crystal & space group & theory & result \\
\hline
rhombohedral Ge1 Pb1 S2 & R3m, no. 160 & the study of doping limits (r2SCAN+rVV10, against HSE06's band edges) & p-type doping limit above the VBM -0.20 eV; E$_C$ − E$_F$ at the n-type doping limit 0.33 eV \\
Al5C3N & P63/mmc & the study of doping limits (r2SCAN, against HSE06's band edges) & p-type doping limit above the VBM 1.60 eV \\
orthorhombic bismuth metasilicate & Cmc2$_1$, no. 36 & the study of doping limits (r2SCAN, against HSE06's band edges) & p-type doping limit above the VBM 1.23 eV \\
monoclinic As3 Ga5 Te3 & Pc, no. 7 & the study of doping limits (r2SCAN+rVV10, against HSE06's band edges) & p-type doping limit above the VBM -0.38 eV; E$_C$ − E$_F$ at the n-type doping limit 0.085 eV \\
tetragonal Cd1 Ge1 K2 Te4 & I-42m, no. 121 & the study of doping limits (r2SCAN, against HSE06's band edges) & p-type doping limit above the VBM 0.25 eV; E$_C$ − E$_F$ at the n-type doping limit -0.09 eV \\
orthorhombic Ag2 Cu1 P1 S4 & Pmn2$_1$, no. 31 & the study of doping limits (r2SCAN, against HSE06's band edges) & p-type doping limit above the VBM -0.54 eV; E$_C$ − E$_F$ at the n-type doping limit 1.187 eV \\
tetragonal Ag1 Al1 Se4 Zn2 & I-4, no. 82 & the study of doping limits (r2SCAN, against HSE06's band edges) & p-type doping limit above the VBM 0.47 eV; E$_C$ − E$_F$ at the n-type doping limit 0.649 eV \\
MgSnN2 & I41/amd & the study of doping limits (r2SCAN, against HSE06's band edges) & p-type doping limit above the VBM 1.05 eV; E$_C$ − E$_F$ at the n-type doping limit 1.18 eV; larger of the n-type and p-type doping limits 1.18 eV \\